With rev-vdW-DF2//r2SCAN+rVV10, we obtain for the etch step HBr(g) → Br (on 3 W) + H (on 1 O) (HBr splitting its H-Br bond, starting over W and O) on W(110), with half a layer of O in threefold hollows (2×1) (1.13 nm² surface cell) (remark: not checked against measurements) an adsorption energy before reaction (negative if bound) of -0.31 eV and a reaction energy (from the separated reactants to the product) of -1.17 eV.
With transition-state theory on HSE06-D3(BJ)//r2SCAN+rVV10, we obtain for the reaction PH2* → PH* + H* (decomposition of an adsorbed fragment; the group's H moves to a surface As atom that is three or more bonds from its site, and its P atom bonds to a surface Ga atom that is two bonds from its site) at a threefold atom at the trench's edge and the dimer atom that it bears (Ga-PH2 and As-H) on β2 phase of the otherwise clean GaAs(001)-(2×4) surface (2.55 nm² surface cell) (remark: r2SCAN+rVV10 missed its lab check on barriers) a log10 of the rate constant of crossing the barrier in s⁻¹ (400 °C) of 4.6, a log10 of the rate constant of crossing the barrier in s⁻¹ (550 °C) of 5.9 and a log10 of the rate constant of crossing the barrier in s⁻¹ (700 °C) of 6.8.
Calculations on a Fe dopant on an Al site in alpha-alumina (neutral defect with 5 unpaired electrons) with r2SCAN + T-matrix (remark: not checked against measurements; leaves out scattering by the defect's spin or reorientation) yield a resonant phonon-scattering frequency of 6.1 THz.
With rev-vdW-DF2//r2SCAN+rVV10, we obtain for the reaction [C2H2N3]* + Ru(EtCp)2 → EtCp* + [C2H2N3]Ru(EtCp) (Ru(EtCp)2 = bis(ethylcyclopentadienyl)ruthenium) at a full inhibitor layer of 1,2,4-triazole (bound by triazole + OH* → C2H2N3* + H2O; 3.4 per nm²), less one molecule per cell, on amorphous SiO2 with 4.1 OH per 100 Å² of surface (1.45 nm² supercell) (remark: not checked against measurements; a higher saddle may lie on the way; from a constrained structure, not a true saddle; one patch of a glass that a learned potential made; the slab has a lower form) a transition-state energy (relative to the separated reactants) of 2.69 eV and an activation barrier (from the adsorbed state) of 3.54 eV.
Calculations on an adlayer of CN on Si/Ti-terminated Ti5Si3(0001) (1.44 nm² cell) with r2SCAN+rVV10//rev-vdW-DF2 (remark: not checked against measurements; the surface itself rearranges; at best metastable in rev-vdW-DF2; run without spin, with rev-vdW-DF2's change with spin added) yield a mean formation energy per adsorbate (6.9 per nm², against CH4(g), NH3(g) and H2(g)) of 1.98 eV and a mean formation energy per adsorbate (8.3 per nm², against CH4(g), NH3(g) and H2(g)) of 2.14 eV.
Calculations on tricarbonyl(trimethylenemethane)ruthenium adsorbed on a full inhibitor layer of aniline (bound by aniline → C6H6N* + H*; 2.7 per nm²) on clean NiSi(010) facet (space group No. 62 in the Pnma setting, shortest lattice vector b) (1.13 nm² supercell) with optB88-vdW//r2SCAN+rVV10 (remark: not checked against measurements; the slab has a lower form) yield a molecular adsorption energy (negative if bound) of -0.97 eV.
Calculations on a short-circuited Pt(001)/PbTiO3(001)/Pt(001) capacitor with a tetragonal P4mm film (17 cation planes thick, ending in TiO2, fcc Pt strained to fit the film, abrupt single-domain model, with Sn in place of all the outermost cations at its top interface) with r2SCAN+rVV10 (remark: not checked against measurements; carriers spilled into the film in r2SCAN+rVV10, so barriers and fields reflect a pinned band edge, not the interface; such voltages were far off in lab checks, mostly with the wrong sign) yield a built-in voltage (top electron barrier minus bottom, at zero displacement field) of 0.67 V.
With transition-state theory on r2SCAN+rVV10, we obtain for the reaction O-H* + Ru(dmpd)2 → O-Ru(dmpd)* + Hdmpd (Ru(dmpd)2 = bis(2,4-dimethylpentadienyl)ruthenium) on amorphous Ta2O5 with 4.7 OH per 100 Å² of surface (1.27 nm² surface unit cell, gas-phase pressure of 10 Pa) (remark: this method missed its lab check on sticking probabilities; a higher saddle may lie on the way; an upper limit; one patch of a glass that a learned potential made; the slab has a lower form) a log10 of the net rate per site in s⁻¹, ignoring competing reactions (150 °C) of 3.0, a log10 of the net rate per site in s⁻¹, ignoring competing reactions (250 °C) of 4.0, a log10 of the net rate per site in s⁻¹, ignoring competing reactions (350 °C) of 3.9 and a log10 of the net rate per site in s⁻¹, ignoring competing reactions (450 °C) of 3.7.
Calculations on half-Heusler MgNiSb (at the r2SCAN equilibrium geometry) with LAK + Boltzmann transport with a constant relaxation time (remark: the same calculation in r2SCAN missed its lab check on Hall coefficients for a constant mean free path) yield an ordinary weak-field Hall coefficient at 295 K (negative if electron-like) of 1.83 ×10⁻¹⁰ m³/C.
Calculations on an ordered monolayer of the sulfonic acid C18H38O3S (R-SO3H → RSO3* + ½ H2, R = octadecyl) on clean Co(0001) (3.17 molecules per square nanometre, with 1 in the computational cell) with optB88-vdW on rev-vdW-DF2 geometries (remark: not checked against measurements; noisy by about 0.05 eV) yield a work function of the uncoated surface of 5.24 eV.
Calculations on MoO2Cl adsorbed on Mo(110) already carrying 16.9 Si adatoms per square nanometre (surface cell area 1.12 nm²) with r2SCAN+rVV10//rev-vdW-DF2 (remark: the same calculation in rev-vdW-DF2 missed its lab check on clean surfaces; an adsorbed state may be short-lived) yield a change in adsorption energy from the clean surface (positive if weaker) of 2.28 eV.
Calculations on an Au dopant on a Hf site in baddeleyite-type hafnium oxide (in the q = -3 charge state) with r2SCAN meta-GGA yield a Bader charge of Hf (one atom 3.8 Å from the defect's centre) of 2.65 e, a Bader charge of O (one atom 3.8 Å from the defect's centre) of -1.26 e, a Bader charge of O (one atom 3.9 Å from the defect's centre) of -1.36 e and a Bader charge of Hf (one atom 3.9 Å from the defect's centre) of 2.65 e.
Calculations on Ti(CH3)(NH2)Cp2 adsorbed on N/Ti-terminated TiN(100) with rev-vdW-DF2 (remark: this method missed its lab check) yield a formation energy (against Ti(s), CH4(g), NH3(g) and H2(g)) of 9.17 eV.
With detailed balance with unit sticking on RPBE//rev-vdW-DF2, we obtain for CH3CH2I adsorbed on Ru(0001) (remark: the same calculation in rev-vdW-DF2 missed its lab check on binding energies) a log10 of the desorption rate constant in s⁻¹ (200 °C) of 12.0, a log10 of the desorption rate constant in s⁻¹ (300 °C) of 12.7 and a log10 of the desorption rate constant in s⁻¹ (400 °C) of 13.1.
With LAK + Boltzmann transport with a constant mean free path, we obtain for La3Te4 (I-43d) (r2SCAN structure) (remark: the same calculation in r2SCAN missed its lab check; without dispersion, so weakly bound layers or chains may lie too far apart) an ordinary weak-field Hall coefficient at 295 K (negative if electron-like) of -13.6 ×10⁻¹⁰ m³/C.
With r2SCAN+rVV10, we obtain for a slab model of the orthorhombic Pca21 Hf0.5Zr0.5O2 (101) surface (free-standing, 6 cation layers) (polarization along c, alternating Hf and Zr planes, 1×2 supercell, 1 O²⁻ moved from the negative to the positive surface per 74 Å² cell) (remark: not checked against measurements) a spacing between cation layers 1 and 2 (counted from the polarization's positive face) of 1.463 Å, a spacing between cation layers 2 and 3 (counted from the polarization's positive face) of 1.980 Å, a spacing between cation layers 3 and 4 (counted from the polarization's positive face) of 1.791 Å, a spacing between cation layers 4 and 5 (counted from the polarization's positive face) of 1.865 Å and a spacing between cation layers 5 and 6 (counted from the polarization's positive face) of 1.680 Å.
Calculations on a Zn atom (bonded to 5 O; to 4 O without the defect; 3.97 Å from the defect) at an O vacancy (charge +2; the missing O was bonded to 3 In; nearest metals In at 2.1 Å, In at 2.2 Å, In at 2.2 Å, Zn at 3.0 Å and In at 3.2 Å) in InGaZnO4 with an amorphous structure with r2SCAN meta-GGA (remark: not checked against measurements; a learned potential made the glass; without the cell's charged background, about 0.2 eV higher per unit of positive charge; with the core hole its sign may differ) yield an initial-state Zn 1s binding-energy shift (relative to its element's mean in the defect-free film) of 0.18 eV and an initial-state Zn 1s binding-energy shift (relative to the same atom without the defect) of -0.20 eV.
Calculations on gaseous HfF(NMe2)3⁺ (doublet, cation of: tris(dimethylamido)fluorohafnium) with ωB97X-D3(BJ) yield a largest N-Hf-N angle of 117 degrees.
With r2SCAN+rVV10//rev-vdW-DF2, we obtain for the surface reaction HCHO* → CH2* + O* on the Ni-terminated δ-Ni2Si(100) surface (axes b < a < c) (remark: the same calculation in rev-vdW-DF2 missed its lab check) an activation barrier from the adsorbed reactant of 0.65 eV and an energy of the transition state relative to the gas-phase reactant of -0.65 eV.
With rev-vdW-DF2, we obtain for an ordered monolayer of the phosphonic acid C18H39O3P (R-PO(OH)2 → RPO3* + H2, R = octadecyl) on clean Cu(100) (remark: not checked against measurements; a small difference, which magnifies errors) a reaction energy per added molecule (on going from 3.94 to 4.51 per nm², negative if favourable) of -0.5 eV and a reaction energy per added molecule (on going from 4.51 to 5.26 per nm², negative if favourable) of 2.0 eV.
With ωB97X-D3(BJ), we obtain for the reactant complex of the gas-phase reaction MoO2Br2 + Si(OOH)(OSiH3)3 → MoO2(OOSi(OSiH3)3)Br + HBr (singlet; second reactant: a molecular model of a hydroperoxide; surface modeled: silica) a Mo-Br distance (bond that the reaction breaks) of 2.41 Å, a Mo-Br Mayer bond order (bond that the reaction breaks) of 1.00, a H-O distance (bond that the reaction breaks) of 0.98 Å, a H-O Mayer bond order (bond that the reaction breaks) of 0.94, a Mo-O distance (bond that the reaction forms) of 3.37 Å and a Mo-O Mayer bond order (bond that the reaction forms) of 0.00.
With r2SCAN meta-GGA, we obtain for diffusion of the Al self-interstitial along the Σ5 (310)[001] symmetric tilt grain boundary in L12 Al3Sc (remark: not checked against measurements; may depend on the cell's width) a migration barrier (along [1-30]) of 1.91 eV, a migration barrier in the easiest direction minus the bulk's of -0.05 eV and a migration barrier in the easiest direction minus the bulk's, plus the segregation energy of -2.37 eV.
Calculations on wurtzite-structure GaN with 25% of its cation sites occupied by Er (0 GPa, Ga36Er12N48 quasirandom supercell, single configuration) with HSE06 on r2SCAN+rVV10 geometries (remark: this method missed its lab check; 4f levels left out) yield a calculated band gap (counting any defect levels) of 3.14 eV.
With ωB97M-V//r2SCAN+rVV10, we obtain for a full inhibitor layer of ethanol (bound by EtOH + OH* → C2H5O* + H2O) on amorphous MoO3 surface bearing 4.1 OH groups per square nanometer, a model of the native oxide on Mo metal (in-plane cell area 1.46 nm², areal density of 3.4 molecules/nm²) (remark: r2SCAN+rVV10 missed its lab check on layers' densities and losses; one patch of a glass that a learned potential made) a mean reaction energy per molecule of -0.09 eV and a reaction energy of putting back the most weakly held molecule of -0.08 eV.
With B3LYP-D4/C-PCM, we obtain for the aqueous cleavage of the Si-Si bond of Si(SiH3)F2-SiH3 (a cluster model of silicon) by HF with HCl (3 further explicit waters, etchant at 1 mol/L, its parts already together, associative path) (remark: this method missed its lab check) a Gibbs energy rise at 25 °C (between the two points that set ωB97M-V's barrier) of 129.0 kJ/mol.
Calculations on NH3 adsorbed on the Ir(211) surface with RPBE//rev-vdW-DF2 (remark: the same calculation in rev-vdW-DF2 missed its lab check) yield an adsorption energy (negative if bound) of -0.95 eV.
With B2GP-PLYP-D3(BJ)//ωB97X-D3(BJ), we obtain for the gas-phase ion-pair formation e⁻ + HCOCl → CHCl⁺ + O⁻ + e⁻ (remark: not checked against measurements) a thermochemical threshold energy at 0 K of 15.38 eV.
Calculations on an O atom (bonded to 2 In, 1 Ga and 1 Zn; 3.70 Å from the defect) at interstitial H (charge -1; as a hydroxyl; nearest metals Zn at 2.5 Å, In at 2.5 Å, In at 2.5 Å, In at 2.7 Å and Zn at 2.9 Å) in amorphous In-Ga-Zn oxide (In:Ga:Zn = 4:2:3) with LAK on r2SCAN geometries (remark: such values missed their lab check; a learned potential made the glass; it may ionize in a larger cell; metals trap two of the electrons, and in HSE06 such forms are almost never as stable as charge +1) yield a quadrupole coupling C_Q of ¹⁷O of 1.59 MHz.
Calculations on a substitutional Bi impurity in niobium (Im-3m, cubic) with LAK + defect scattering theory yield a residual resistivity in the dilute limit of 6.86 μΩ cm per at.%.
Calculations on the aqueous cleavage of the Si-O bond of Si(NH2)2(OH)-OSiH3 (a cluster model of silicon oxynitride) by HF2⁻ (3 further explicit waters, etchant at 1 mol/L, associative path) with LC-ωPBE-D3(BJ)/SMD//B3LYP-D4 (remark: this method missed its lab check) yield a Gibbs energy of the third intermediate relative to the separated reactants (adduct, 25 °C) of -36.5 kJ/mol, a Gibbs energy of the fourth transition state relative to the separated reactants (Si-O breaks, 25 °C) of 36.9 kJ/mol and a Gibbs energy of the product complex relative to the separated reactants (25 °C) of -22.4 kJ/mol.
Calculations on the reaction of [TiO(H2O)5]²⁺ with C6H6O2 in water to give [Ti(C6H5O2)(OH)(H2O)4]²⁺ and H2O (ligand, in any protonation state: catecholate) with ωB97M-V/C-PCM//B3LYP-D4 with no outer waters (remark: not checked against measurements, and ωB97M-V/SMD's mean absolute error on binding constants is 8.1 log units) yield a log10 of the equilibrium constant at 25 °C of -3.2.
With r2SCAN with HSE06 band edges, we obtain for a Si interstitial defect in rutile germanium dioxide (under the most favourable growth conditions for the dopant, Δμ_Si = -3.61 eV relative to the elemental phase) (remark: a lower state may be missing; not checked against measurements) a formation energy with Fermi level at valence band top (charge +2) of 0.35 eV.